{"formula": "NiAuSn", "sg": "Pnma", "xc": "r²SCAN", "absolute value of eQV_zz/h at the gold nucleus [MHz]": 332, "highest nuclear quadrupole resonance frequency of gold [MHz]": 181}
{"formula": "Hf3Au2Al4", "sg": "C2/m", "xc": "r²SCAN", "principal EFG component V_zz at the Au site [×10²¹ V/m²]": 9.72, "gold electric field gradient (EFG) asymmetry parameter": 0.10, "absolute value of eQV_zz/h at the gold nucleus [MHz]": 129, "highest nuclear quadrupole resonance frequency of gold [MHz]": 64.4}
{"formula": "KHfS2F", "sg": "P21/m", "case": "sulfur-on-fluorine antisite (S_F), growth conditions most conducive to defect formation", "xc": "r2SCAN with HSE06 band edges", "remark": "further charges may be stable", "ΔE_f(q = +2) with the Fermi energy at the VBM [eV]": -0.59}
{"formula": "MgGeO3", "sg": "Pbca", "case": "Mg on Ge's site, site 8c at 0.19 0.03 0.84, in the growth that favours it most", "xc": "r2SCAN with HSE06 band edges", "formation energy ΔE_f with the Fermi level at the center of the bandgap [eV]": 3.44}
{"formula": "zinc sulfide", "sg": "P3m1", "case": "negative charge carriers (e⁻)", "xc": "HSE06+SOC", "Seebeck coefficient at 300 K and a carrier concentration of 1e+18 cm⁻³ [uV/K]": -284, "Seebeck coefficient at 300 K and a carrier concentration of 1e+19 cm⁻³ [uV/K]": -111, "Seebeck coefficient at 300 K and a carrier concentration of 1e+20 cm⁻³ [uV/K]": -30}
{"formula": "NiGe(001) (Pnma)/Bi2SiO5(100) (Cmc21) interface", "xc": "r2SCAN+rVV10 with HSE06 band edges", "remark": "this method failed a lab check: a barrier's change between two metals on one substrate", "n-SBH [eV]": 1.21}
{"formula": "Y2Fe2Ir3B4", "sg": "Fmmm", "xc": "r2SCAN+SOC", "magnetocrystalline anisotropy energy per unit volume [MJ/m³]": 2.00, "anisotropy energy E_ani [meV per magnetic atom]": 0.92}
{"formula": "a-O-Hf-Si (16.7 at.% Hf and 16.7 at.% Si, balance O)", "case": "nickel at the silicon position (Ni_Si), average over sites", "xc": "HSE", "remark": "this method missed its lab check; a learned potential made the glass; only 3 of 6 sites gave a value", "vertical charge transition level above the VBM, charge -1 to 0 [eV]": 0.32, "vertical charge transition level below the CBM, charge -1 to 0 [eV]": 5.62}